fluorite-type NiSi2, (111) facet, 12.4 Å film; DFT-PBEsol; specific surface energy: 1.21 J/m2
Al4 Cu1 [Immm], (001) facet, 21.1 Å film; DFT-PBEsol; specific surface energy: 1.03 J/m2
B2 Co1 Fe1 [Pmc2_1], (010) facet, 11.8 Å film; DFT (LDA) (remark: doubtful: it includes the strain energy of another functional's geometry); specific surface energy: 3.88 J/m2
Al1 As2 In3 P2 [Cm], (010) facet, 6.2 Å film; DFT-PBEsol; specific surface energy: 0.71 J/m2
hexagonal La2O3, (0001) facet, 12.1 Å film; MACE-MPA-0+D3(BJ) (machine-learned potential); specific surface energy: 0.97 J/m2
MnP-type PtGe [Pnma], (001) facet, 9.2 Å film; SCAN (remark: doubtful: it includes the strain energy of another functional's geometry); specific surface energy: 1.32 J/m2
zinc blende AlSb, (110) facet, 8.7 Å film; PBEsol+D3; specific surface energy: 0.76 J/m2
Sn4As3 [R-3m], (10-11) surface, 3.5 Å film; PET-OMat-S (machine-learned potential); specific surface energy: 0.47 J/m2
Ga [Cmce], (010) surface, 7.7 Å film; r2SCAN+D3(BJ) (remark: doubtful: it includes the strain energy of another functional's geometry); specific surface energy: 1.12 J/m2 [observed: Ga (Cmce): mean surface energy = 0.767 J/m² (283 to 293 K)]
face-centered cubic Cu, (001) facet, 5.5 Å film; EAM (force field); specific surface energy: 1.29 J/m2 [observed: Cu (Fm-3m): mean surface energy = 1.7 J/m² (solid-vapor)]
Cr2 Sb1 Te1 [P-6m2], (11-20) facet, 6.0 Å film; DFT (LDA) (remark: doubtful: it includes the strain energy of another functional's geometry); specific surface energy: 1.14 J/m2
Pd1 S1 Se1 [Pca2_1], (100) facet, 8.7 Å film; DFT-r2SCAN (remark: doubtful: it includes the strain energy of another functional's geometry); specific surface energy: 0.62 J/m2
As1 Ga2 In2 P3 [R3m], (11-20) facet, 10.2 Å film; PBE+D3 (remark: doubtful: it includes the strain energy of another functional's geometry); specific surface energy: 0.69 J/m2
Bi1 F4 Na1 [R-3m], (11-20) facet, 8.0 Å film; rSCAN (remark: doubtful: it includes the strain energy of another functional's geometry); specific surface energy: 0.26 J/m2
Pd1 Pt1 Si2 [Pmn2_1], (100) facet, 5.3 Å film; DFT-PBE; specific surface energy: 1.34 J/m2
As1 Ga3 P2 [Imm2], (100) facet, 5.8 Å film; DFT-PBEsol; specific surface energy: 0.86 J/m2